Within DFT-r2SCAN, interstitial O next to interstitial O in beta-Si3N4 (P63/m) (charge 0, on the N site with 3 Si at 1.73 to 1.74 Å) (remark: such values missed their lab check) is found to have a N 1s binding energy shift from the defect-free crystal in the initial-state approximation, for one atom 2.9 Å from the defect centre (lower value of 2 site types at this distance) of -0.56 eV, an initial-state N 1s core-level binding energy shift relative to the pristine crystal for an atom 2.9 Å from the defect center (higher value of 2 inequivalent site types at that distance) of -0.38 eV, a N 1s binding energy shift from the defect-free crystal in the initial-state approximation, for one atom 3.1 Å from the defect centre (lower value of 2 site types at this distance) of -0.36 eV, an initial-state N 1s core-level binding energy shift relative to the pristine crystal for an atom 3.1 Å from the defect center (higher value of 2 inequivalent site types at that distance) of 0.16 eV, an initial-state Si 2p BE shift vs. pristine bulk (one atom, 3.2 Å from defect center) of -0.10 eV and an initial-state N 1s BE shift vs. pristine bulk (one atom, 3.3 Å from defect center) of -0.02 eV.